DFT results

- 4H-SiC, C-on-Si antisite defect next to S on the C site, 4H polytype, charge +1, spin 1/2, on the hexagonal site of C and the quasi-cubic site of Si, about Cs symmetry, nucleus: Si with 4 C at 1.87 to 1.89 Å, 2.61 Å from the atom with the most spin, mean of 2 alike: DD-PBE0 on HSE06 geometries (remark: the isotropic part lacks core polarization) isotropic ²⁹Si hyperfine coupling a -52.8 MHz, axial ²⁹Si hyperfine coupling b (A∥ = a + 2b) -2.68 MHz
- c-Si, Pt substitutional next to a Sn substitutional, charge -1, spin 1/2, about C1 symmetry, nucleus: Si with 1 Pt at 2.31 Å and 3 Si at 2.32 to 2.38 Å, 2.31 Å from the atom with the most spin: DD-PBE0 on HSE06 geometries (remark: sensitive to the k-mesh; rough, as it's sensitive to the k-mesh; the isotropic part lacks core polarization) isotropic ²⁹Si hyperfine coupling a -63.7 MHz, axial ²⁹Si hyperfine coupling b (A∥ = a + 2b) -13.6 MHz
- zincblende Si0.5Ge0.5 (F-43m), W interstitial, an ordered alloy, charge +1, spin 1/2, about C3v symmetry, nucleus: Si with 4 Ge at 2.40 to 2.51 Å and 1 W at 2.44 Å, 2.44 Å from the atom with the most spin, mean of 3 alike: PBEsol on HSE06 geometries (remark: sensitive to the k-mesh; the isotropic part lacks core polarization) isotropic ²⁹Si hyperfine coupling a -2.40 MHz, axial ²⁹Si hyperfine coupling b (A∥ = a + 2b) -1.19 MHz
- zircon-type HfSiO4, Si-on-Hf antisite defect next to a Si-on-Hf antisite defect, charge +3, spin 3/2, about C1 symmetry, nucleus: Si with 4 O at 1.60 to 1.67 Å, part of the defect, 4.03 Å from the atom with the most spin: DD-PBE0 on HSE06 geometries (remark: the isotropic part lacks core polarization) isotropic ²⁹Si hyperfine coupling a 0.09 MHz, axial ²⁹Si hyperfine coupling b (A∥ = a + 2b) -0.18 MHz
- alpha-quartz SiO2 (P3221), As on Si's site next to Zr on Si's site, charge 0, spin 1/2, about C1 symmetry, nucleus: Si with 4 O at 1.61 to 1.63 Å, 3.11 Å from the atom with the most spin: HSE06 (remark: this charge is never the stable one; the isotropic part lacks core polarization) isotropic ²⁹Si hyperfine coupling a -16.5 MHz, axial ²⁹Si hyperfine coupling b (A∥ = a + 2b) -2.78 MHz
- β-Si3N4 (P63/m), Ag interstitial, charge -2, spin 1/2, about Cs symmetry, nucleus: Si with 4 N at 1.67 to 1.74 Å, 5.55 Å from the atom with the most spin: HSE06 (remark: this charge is never the stable one; the isotropic part lacks core polarization) isotropic ²⁹Si hyperfine coupling a -13.3 MHz, axial ²⁹Si hyperfine coupling b (A∥ = a + 2b) -0.81 MHz
- sinoite (Si2N2O), Al on the Si site next to F on the O site, charge -1, spin 1/2, about C1 symmetry, nucleus: Si with 3 N at 1.75 to 1.78 Å and 1 F at 1.93 Å, with the most spin: PBEsol on HSE06 geometries (remark: this charge is never the stable one; the isotropic part lacks core polarization) isotropic ²⁹Si hyperfine coupling a -640 MHz, axial ²⁹Si hyperfine coupling b (A∥ = a + 2b) -37.2 MHz